DFT results

crystal; space group; functional; result
monoclinic Na₂CdGe₂S₆; Cc, no. 9; r2SCAN meta-GGA; "mean Bader effective charge QB of Na 0.88 e; mean Bader effective charge QB of Cd 0.93 e; mean Bader effective charge QB of Ge 1.44 e; mean Bader effective charge QB of S -0.93 e"
monoclinic BaSrCrO₄; P2₁/m, no. 11; r2SCAN+U; "mean Bader effective charge QB of Ba 1.61 e; mean Bader effective charge QB of Sr 1.60 e; mean Bader effective charge QB of Cr 1.88 e; mean Bader effective charge QB of O -1.27 e"
monoclinic AcCuMgSe₃; P2₁/m, no. 11; r2SCAN meta-GGA; "mean Bader effective charge QB of Cu 0.28 e; mean Bader effective charge QB of Mg 1.69 e; mean Bader effective charge QB of Ac 1.99 e; mean Bader effective charge QB of Se -1.32 e"
SnVSbO6; P-31c; r2SCAN+U; "mean Bader effective charge QB of Sn 2.63 e; mean Bader effective charge QB of V 1.98 e; mean Bader effective charge QB of Sb 3.08 e; mean Bader effective charge QB of O -1.28 e"
monoclinic BaSr₆Ca; C2/m, no. 12; r2SCAN meta-GGA; "mean Bader effective charge QB of Ba 0.36 e; mean Bader effective charge QB of Sr 0.13 e; mean Bader effective charge QB of Ca -1.14 e"
trigonal Sr₃Se₂S; P3̄m1, no. 164; r2SCAN+rVV10; "mean Bader effective charge QB of Sr 1.51 e; mean Bader effective charge QB of Se -1.50 e; mean Bader effective charge QB of S -1.53 e"
monoclinic Ca₂OClF; C2/m, no. 12; r2SCAN meta-GGA; "mean Bader effective charge QB of Ca 1.59 e; mean Bader effective charge QB of O -1.47 e; mean Bader effective charge QB of Cl -0.84 e; mean Bader effective charge QB of F -0.86 e"
tetragonal BaAg₂GeS₄; I4̄2m, no. 121; r2SCAN meta-GGA; "mean Bader effective charge QB of Ag 0.41 e; mean Bader effective charge QB of Ba 1.54 e; mean Bader effective charge QB of Ge 1.44 e; mean Bader effective charge QB of S -0.95 e"
cubic potassium hexabromorhenate; -; r2SCAN+rVV10; "mean Bader effective charge QB of K 0.88 e; mean Bader effective charge QB of Re 1.48 e; mean Bader effective charge QB of Br -0.54 e"
delta′-SrSiO3; P21/c; r2SCAN meta-GGA; "mean Bader effective charge QB of Sr 1.66 e; mean Bader effective charge QB of Si 3.31 e; mean Bader effective charge QB of O -1.66 e"
cubic ZrTiMoCu; F4̄3m, no. 216; r2SCAN meta-GGA; "mean Bader effective charge QB of Zr 1.20 e; mean Bader effective charge QB of Ti 1.18 e; mean Bader effective charge QB of Mo -1.39 e; mean Bader effective charge QB of Cu -0.99 e"
tetragonal SrCuGaSi₂; I4̄m2, no. 119; r2SCAN meta-GGA; "mean Bader effective charge QB of Sr 1.36 e; mean Bader effective charge QB of Cu -0.22 e; mean Bader effective charge QB of Ga 0.04 e; mean Bader effective charge QB of Si -0.59 e"
tetragonal Cs₂AgAuH₆; I4/mmm, no. 139; r2SCAN meta-GGA; "mean Bader effective charge QB of Cs 0.82 e; mean Bader effective charge QB of Ag 0.05 e; mean Bader effective charge QB of Au 0.05 e; mean Bader effective charge QB of H -0.29 e"
Ba3(CO3)Cl4; Pnma; r2SCAN meta-GGA; "mean Bader effective charge QB of Ba 1.64 e; mean Bader effective charge QB of C 2.33 e; mean Bader effective charge QB of O -1.33 e; mean Bader effective charge QB of Cl -0.82 e"
orthorhombic Ti₄Ru₃Rh; Pmmm, no. 47; r2SCAN meta-GGA; "mean Bader effective charge QB of Ti 1.45 e; mean Bader effective charge QB of Ru -1.45 e; mean Bader effective charge QB of Rh -1.47 e"
natisite-type Na₂TiGeO₅; -; r2SCAN meta-GGA; "mean Bader effective charge QB of Na 0.88 e; mean Bader effective charge QB of Ti 2.28 e; mean Bader effective charge QB of Ge 2.47 e; mean Bader effective charge QB of O -1.30 e"
tetragonal Sr₂LaAl₂O₇; I4/mmm, no. 139; r2SCAN meta-GGA; "mean Bader effective charge QB of Sr 1.58 e; mean Bader effective charge QB of La 2.16 e; mean Bader effective charge QB of Al 2.59 e; mean Bader effective charge QB of O -1.50 e"
tetragonal KGdTa₂O₇; P4/mmm, no. 123; r2SCAN meta-GGA; "mean Bader effective charge QB of K 0.90 e; mean Bader effective charge QB of Gd 2.23 e; mean Bader effective charge QB of Ta 2.99 e; mean Bader effective charge QB of O -1.30 e"
tetragonal CuAl₃; P4₂/n, no. 86; r2SCAN meta-GGA; "mean Bader effective charge QB of Cu -2.92 e; mean Bader effective charge QB of Al 0.97 e"
triclinic Ba₂LaGaTe₅; P1̄, no. 2; r2SCAN+rVV10; "mean Bader effective charge QB of Ba 1.43 e; mean Bader effective charge QB of La 1.73 e; mean Bader effective charge QB of Ga 0.65 e; mean Bader effective charge QB of Te -1.05 e"
trigonal CoN₂F₂; P3̄m1, no. 164; r2SCAN+rVV10; "mean Bader effective charge QB of Co 1.52 e; mean Bader effective charge QB of N 0.00 e; mean Bader effective charge QB of F -0.76 e"
orthorhombic Ti₁₁Co₄In₉; Cmmm, no. 65; r2SCAN meta-GGA; "mean Bader effective charge QB of Ti 1.08 e; mean Bader effective charge QB of Co -1.33 e; mean Bader effective charge QB of In -0.73 e"
SrP5; P21; r2SCAN meta-GGA; "mean Bader effective charge QB of Sr 1.49 e; mean Bader effective charge QB of P -0.30 e"
cubic TlHg₂PaCl₆; Fm3̄m, no. 225; r2SCAN+rVV10; "mean Bader effective charge QB of Tl 0.82 e; mean Bader effective charge QB of Hg 0.03 e; mean Bader effective charge QB of Pa 2.67 e; mean Bader effective charge QB of Cl -0.59 e"
Sr3Ca2Sb3; P63/mcm; r2SCAN+rVV10; "mean Bader effective charge QB of Sr 1.28 e; mean Bader effective charge QB of Ca 1.38 e; mean Bader effective charge QB of Sb -2.08 e"
TiTeSe4; Imma; r2SCAN+rVV10; "mean Bader effective charge QB of Ti 1.73 e; mean Bader effective charge QB of Te 0.93 e; mean Bader effective charge QB of Se -0.67 e"
monoclinic Cu₅In₂S₇; C2, no. 5; r2SCAN meta-GGA; "mean Bader effective charge QB of Cu 0.62 e; mean Bader effective charge QB of In 1.31 e; mean Bader effective charge QB of S -0.81 e"
monoclinic HfZrPt₂Sn₂; Pm, no. 6; r2SCAN meta-GGA; "mean Bader effective charge QB of Hf 1.81 e; mean Bader effective charge QB of Zr 1.75 e; mean Bader effective charge QB of Pt -1.96 e; mean Bader effective charge QB of Sn 0.18 e"
orthorhombic La₃NiZn₃; Imm2, no. 44; r2SCAN meta-GGA; "mean Bader effective charge QB of La 1.17 e; mean Bader effective charge QB of Ni -0.94 e; mean Bader effective charge QB of Zn -0.86 e"
rhombohedral Rb₂InSbI₆; R3, no. 146; r2SCAN+rVV10; "mean Bader effective charge QB of Rb 0.87 e; mean Bader effective charge QB of In 0.69 e; mean Bader effective charge QB of Sb 0.98 e; mean Bader effective charge QB of I -0.57 e"
trigonal Li₃CeBi₂; P3̄m1, no. 164; r2SCAN meta-GGA; "mean Bader effective charge QB of Li 0.86 e; mean Bader effective charge QB of Ce 1.52 e; mean Bader effective charge QB of Bi -2.05 e"
orthorhombic Sr₃AgIn; Cmcm, no. 63; r2SCAN meta-GGA; "mean Bader effective charge QB of Sr 1.12 e; mean Bader effective charge QB of Ag -1.48 e; mean Bader effective charge QB of In -1.87 e"